Computed values

| compound | case | functional | remark | equilibrium charge state for EF = E_VBM of a-In3GaZn2O8 [e] | q(EF = E_CBM), a-In3GaZn2O8 [e] |
|---|---|---|---|---|---|
| single oxygen vacancy flanked by 2 N that substitute for 2 O, near the interface of amorphous HfO2 on amorphous In3GaZn2O8 | 0.5 Å into the amorphous In3GaZn2O8 from interface 1 | r2SCAN | one site in one model; shallow levels aren't counted; involves a charge at which two N have bonded as N2 or its anion; the defect moves or rebonds away from this site | 6 | 5 |
| oxygen interstitial close to the amorphous Al2O3/amorphous In3GaZn2O8 interface | 2.5 Å into the amorphous In3GaZn2O8 from interface 2, bonded to 1 Ga + 2 In + 1 Zn at charge +1, bonded to 3 In + 1 Zn at charge -2 | TASK | one site in one model; shallow levels aren't counted | 0.00 | -2 |